InCo4Ti3 (P4/mmm) by r2SCAN => ε2 at 3 eV excluding the intraband (Drude) term 26, ε2 at 5 eV excluding the intraband (Drude) term 9.2